Computed values

HSE06 gives substitutional K on the Al site (K_Al) in wurtzite aluminum nitride in P63mc, #186 (atoms exchanged with reservoirs of the pure elements) (remark: not checked against measurements) an energy of formation for net charge -2 with the electron chemical potential at the VBM of 13.67 eV.
r2SCAN with HSE06 band edges predicts that substitutional Li on the Al site (Li_Al) in ordered In0.25Al0.75P in P-43m, #215 (ordered phase of the alloy, optimal growth conditions for incorporation, chemical potentials of -1.19 eV (Li) and -1.38 eV (Al) relative to their elemental references) (remark: an unsure finite-size correction; not checked against measurements) has an energy of formation for net charge +4 with the electron chemical potential at the VBM of 1.96 eV.
r2SCAN with HSE06 band edges gives Bi incorporated on the Al sublattice in zinc-blende aluminum monophosphide (under the most favourable growth conditions for the dopant, Δμ_Bi = 0 eV and Δμ_Al = -1.49 eV relative to the elemental phases) (remark: not checked against measurements) an energy of formation for net charge +2 with the electron chemical potential at the VBM of -0.19 eV, an energy of formation for net charge +1 with the electron chemical potential at the VBM of 0.48 eV, an energy of formation for net charge 0 with the electron chemical potential at the VBM of 1.83 eV, an energy of formation for net charge -1 with the electron chemical potential at the VBM of 4.58 eV and an E_form (EF at midgap) of 1.62 eV.
r2SCAN+rVV10 with HSE06 band edges predicts that substitutional Nb on the In site (Nb_In) in ordered In0.75Al0.25As in P-43m, #215 (ordered phase of the alloy, optimal growth conditions for incorporation, chemical potentials of -0.91 eV (Nb) and 0 eV (In) relative to their elemental references) (remark: not checked against measurements) has an energy of formation for net charge +2 with the electron chemical potential at the VBM of 1.59 eV, an energy of formation for net charge +1 with the electron chemical potential at the VBM of 1.74 eV, an energy of formation for net charge 0 with the electron chemical potential at the VBM of 2.35 eV, an energy of formation for net charge -1 with the electron chemical potential at the VBM of 4.20 eV and an E_form (EF at midgap) of 2.26 eV.
r2SCAN with HSE06 band edges predicts that substitutional Sr on the Zn site (Sr_Zn) in ordered Mg0.25Zn0.75Se in P-43m, #215 (ordered phase of the alloy, optimal growth conditions for incorporation, chemical potentials of -3.01 eV (Sr) and 0 eV (Zn) relative to their elemental references) (remark: not converged with the cell's size; not checked against measurements) has an energy of formation for net charge +2 with the electron chemical potential at the VBM of 2.02 eV, an energy of formation for net charge 0 with the electron chemical potential at the VBM of 1.53 eV and an E_form (EF at midgap) of 1.53 eV.
r2SCAN with HSE06 band edges predicts that substitutional C on the Al site (C_Al) in ordered Ga0.125Al0.875N in Cm, #8 (ordered alloy, 4b site with 4 N nearest neighbors at an average distance of 1.89 Å, under the growth conditions most favorable for the defect, Δμ_C = 0 eV and Δμ_Al = -2.23 eV relative to the elemental phases) (remark: not checked against measurements) has an energy of formation for net charge -2 with the electron chemical potential at the VBM of 14.95 eV.
r2SCAN with HSE06 band edges predicts that an Ar interstitial (Ar_i) in YAG (YAG) (growth conditions chosen to minimise the dopant's formation energy, Ar chemical potential 0 eV referenced to the element) (remark: a lower state may be missing; not checked against measurements) has an energy of formation for net charge +1 with the electron chemical potential at the VBM of 5.99 eV, an energy of formation for net charge 0 with the electron chemical potential at the VBM of 8.48 eV and an E_form (EF at midgap) of 8.48 eV.
r2SCAN with HSE06 band edges predicts that a Ru interstitial (Ru_i) in rhombohedral barium titanate (growth conditions chosen to minimise the dopant's formation energy, Ru chemical potential 0 eV referenced to the element) (remark: not converged with the cell's size; a lower state may be missing; an unsure finite-size correction; not checked against measurements) has an energy of formation for net charge +6 with the electron chemical potential at the VBM of -3.40 eV.
r2SCAN+rVV10 with HSE06 band edges gives substitutional Sc on the Cd site (Sc_Cd) in wurtzite cadmium selenide (best-case growth conditions for incorporation, μ_Sc = -2.78 eV and μ_Cd = 0 eV with the elemental standard states as zero) (remark: not checked against measurements) an energy of formation for net charge +1 with the electron chemical potential at the VBM of -0.67 eV and an E_form (EF at midgap) of 0.12 eV.
r2SCAN with HSE06 band edges gives a Ta interstitial (Ta_i) in ordered Ga0.25Al0.75P in P-43m, #215 (ordered alloy, at the chemical-potential limit that minimizes the defect formation energy, μ_Ta = -1 eV referenced to the element) (remark: a lower state may be missing; not checked against measurements) an energy of formation for net charge +2 with the electron chemical potential at the VBM of 2.21 eV, an energy of formation for net charge +1 with the electron chemical potential at the VBM of 3.26 eV, an energy of formation for net charge 0 with the electron chemical potential at the VBM of 5.04 eV, an energy of formation for net charge -1 with the electron chemical potential at the VBM of 7.32 eV and an E_form (EF at midgap) of 4.42 eV.
r2SCAN+rVV10 with HSE06 band edges predicts that a N interstitial (N_i) in α-molybdenum ditelluride (growth conditions chosen to minimise the dopant's formation energy, N chemical potential -1.03 eV referenced to the element) (remark: a lower state may be missing; the defect may not keep this charge in a larger cell; not checked against measurements) has an energy of formation for net charge +3 with the electron chemical potential at the VBM of 3.15 eV.
r2SCAN+rVV10 with HSE06 band edges gives F on Sb's site in GaAlSb2 in P-4m2 (an ordered alloy, in the growth that favours it most, with chemical potentials relative to the elements of -5.2 eV for F and -0.41 eV for Sb) (remark: the defect may not keep this charge in a larger cell; an unsure finite-size correction; not checked against measurements) an energy of formation for net charge -3 with the electron chemical potential at the VBM of 6.22 eV.